First-principles data

Formula & Space group & Case & Functional & Lattice parameter a [Å] & Cell length b [Å] & c-axis lattice parameter [Å] & Mass density [g/cm^3] & Average nearest-neighbor distance ⟨d$_{NN}$⟩ [Å] & Shortest In nearest-neighbour distance [Å] \\
\hline
Al5InGa2Sb2As6 & Pm & -1% uniaxial strain along [010] & GGA-PBEsol & 5.856 & 4.098 & 16.56 & 4.521 & 2.491 & 2.596 \\